First-principles data

Task: estimate the PET-OMat-S (machine-learned potential) result for the (001) surface plane of nickel monoaluminide (Pmmn) (20.4 Å thin film).
Answer: surface energy 1.20 J/m2

Q: What does revPBE+D3 give for the (11-20) surface plane of InAlAsSb (R3m) (8.6 Å thin film)?
A: The valence band maximum below the vacuum level is 4.68 eV.

Q: What does DFT-LDA give for the (010) surface of WP2 (Cmc21) (16.6 Å film)?
A: The nearest-neighbor distance averaged over all atoms is 2.265 Å, the film thickness t from the outermost nuclear positions is 15.66 Å and the minimum nearest-neighbour distance is 2.141 Å.

Q: What does r²SCAN give for a neutral Ge-site vacancy (site 4 of 5) in Ge5Si7 (P3m1) (36 atoms/cell) (remark: doubtful)?
A: The cell spin magnetic moment is 0.186 μ_B and the largest atomic spin magnetic moment is 0.017 μ_B.